{"formula": "CaAl2Si2-type BaCd₂As₂", "case": "substitutional La impurity at the Ba site (La_Ba)", "xc": "the study of a defect (r2SCAN, against HSE06's band edges)", "defect's formation energy in mid-gap, under the growth that favours it [eV]": -0.03}
{"formula": "LiMnP₃O₉", "sg": "P6̄c2", "xc": "r2SCAN+U", "formation energy [eV per atom]": -2.42}
{"formula": "brownmillerite-type Ca₂Al₂O₅", "xc": "the study of doping limits (r2SCAN, against HSE06's band edges)", "n-type doping limit below the conduction-band bottom [eV]": 0.65, "p-type doping limit above the valence-band top [eV]": 0.32}
{"formula": "ZrIn", "sg": "P4/mmm", "xc": "r²SCAN", "density [g/cm³]": 7.80, "energy above competing phases [meV/atom]": -34, "cohesive energy [eV/atom]": 4.48, "states at Fermi level [per eV per atom]": 0.58}